DFT results

orthorhombic VOCl (space group #59), two-dimensional structure, 1 layer
functional: r²SCAN+D3(BJ)
magnetic moment per atom: 0.67 μ_B/atom

tetragonal RaFAt (space group #129)
functional: HSE06 hybrid DFT
formation energy: -3.05 eV/atom

orthorhombic Pd₃B (space group #62)
functional: DFT-LDA
average DOS within approximately ±0.4 eV of the Fermi level: 0.398 states/eV per atom

monoclinic Ta₂Mn₂O₇ (space group #12)
functional: r2SCAN meta-GGA
remark: not the ground state
reciprocal of the direction-averaged inverse hole effective mass: 1.844 mₑ
maximum local spin moment: 4.315 Bohr magnetons

Hf3ZrS5Se3 (space group P3m1), Lu substituting for Hf (site 2 of 3), 1 in 9
functional: r²SCAN+D3(BJ)-ATM
ΔE_sub: 0.38 eV

monoclinic Ga₄BAs₃Sb₂ (space group #8)
functional: r2SCAN meta-GGA
lattice constant a: 13.32 Å
lattice parameter b: 4.003 Å
cell parameter along the c axis: 9.822 Å

SiC, phosphorus replacing silicon (PSi) in a sheet, 6.25% P
functional: r2SCAN meta-GGA
total magnetization of the cell: 1 Bohr magnetons
maximum local spin moment: 0.153 Bohr magnetons

tetragonal Ta₃Te₂ (space group #139)
functional: HSE06+D3(BJ)
calculated bandgap energy: 0.00 eV

monoclinic Al₃Ga₃Sb₂PAs₃ (space group #8), (010) facet, 18.4 Å film
functional: PBEsol+D3
remark: doubtful: it includes the strain energy of another functional's geometry
specific surface energy: 0.85 J/m²

hexagonal Ga₄YbMg (space group #187), (11-20) facet, 10.9 Å film
functional: HSE06 hybrid DFT
average DOS within approximately ±0.2 eV of the Fermi level: 0.342 states/eV per atom

LaNi2Si2 (space group P4/nmm), (100) surface, 8.1 Å film
functional: HSE06 hybrid DFT
WF: 3.84 eV

trigonal Pt₅SSe₄Te₅ (space group #156), phosphorus replacing selenium (PSe) (site 4 of 4), 1 in 12
functional: HSE06+D3(BJ)
ΔE_sub: 0.24 eV